DFT results

HSE06 on r2SCAN geometries predicts that crystalline InGaZnO4 (R3m) at a substitutional Br doping level of 1.4×10²¹/cm³ (O-site fraction 2.78%) (Ga and Zn each in their own layers, supercell of neutral dopants, m dopant site with 1 Ga and 3 Zn nearest neighbors, lattice constants from undoped r2SCAN, SOC not included) (remark: this method missed its lab check) has a height of the Fermi level above the valence band top of 4.348 eV, an absorption-edge blueshift of 1.365 eV, a m*_opt (electrons) of 0.442 m₀ and a ħω_p of 2.06 eV.
TASK on r2SCAN geometries gives Al_Cd-doped wurtzite CdS (P63mc, 1.39% of Cd sites, 2.8×10²⁰ cm⁻³) (without spin-orbit coupling, r2SCAN+rVV10 cell size and shape kept as before doping, periodically spaced neutral dopants) (remark: the same calculation in HSE06 missed its lab check) a height of the Fermi level above the valence band top of 3.334 eV, an absorption-edge blueshift of 0.641 eV, a m*_opt (electrons) of 0.333 m₀ and a ħω_p of 1.07 eV.